{"formula": "ordered Cd0.8Zn0.2S", "sg": "No. 160", "xc": "r2SCAN+rVV10, without spin-orbit coupling, averaged at 300 K, over all directions", "avg. mh* [m_0]": 1.005}
{"formula": "KTlGeSe3", "sg": "No. 12", "xc": "r2SCAN+rVV10, averaged at 300 K", "avg. mh* [m_0]": 1.17}
{"formula": "Sn3WO6", "sg": "C2/c", "xc": "r2SCAN+rVV10, averaged at 300 K", "avg. mh* [m_0]": 4.44}
{"formula": "cesium beryllium oxide (Cs2BeO2)", "sg": "No. 14", "xc": "r2SCAN, averaged at 300 K, over all directions", "avg. mh* [m_0]": 8.11}
{"formula": "ordered Ga0.5Al0.5Sb", "sg": "No. 115", "xc": "r2SCAN, averaged at 300 K, over all directions", "avg. mh* [m_0]": 0.34}
{"formula": "cadmium telluride", "xc": "r2SCAN, averaged at 300 K, over all directions", "avg. mh* [m_0]": 0.60, "measured": "hole mass 0.75 m_e (zincblende, 300 K)"}
{"formula": "yttrium indium telluride (YInTe3)", "sg": "No. 160", "xc": "r2SCAN+rVV10, averaged at 300 K", "avg. mh* [m_0]": 0.49}
{"formula": "cubic cesium silver bismuth chloride", "xc": "r2SCAN+rVV10, averaged at 300 K", "avg. mh* [m_0]": 0.46}
{"formula": "KSnO2", "sg": "P-1", "xc": "r2SCAN+rVV10, averaged at 300 K", "avg. mh* [m_0]": 2.20}
{"formula": "lutetium indium oxide (LuInO3)", "sg": "No. 185", "xc": "r2SCAN, averaged at 300 K, over all directions", "avg. mh* [m_0]": 2.77}
{"formula": "lutetium scandate", "sg": "No. 185", "xc": "r2SCAN, averaged at 300 K, over all directions", "avg. mh* [m_0]": 3.86}
{"formula": "laurionite-type strontium hydroxide iodide", "xc": "r2SCAN, averaged at 300 K, over all directions", "avg. mh* [m_0]": 1.12}
{"formula": "Cs3Na2I5", "sg": "Immm", "xc": "r2SCAN+rVV10, averaged at 300 K", "avg. mh* [m_0]": 2.84}
{"formula": "YScS3", "sg": "Pnma", "xc": "r2SCAN, averaged at 300 K, over all directions", "avg. mh* [m_0]": 0.64}
{"formula": "corundum-type indium oxide", "xc": "r2SCAN+rVV10, averaged at 300 K", "avg. mh* [m_0]": 3.40}
{"formula": "Ca3PN", "sg": "No. 221", "xc": "r2SCAN+rVV10, averaged at 300 K", "avg. mh* [m_0]": 0.44}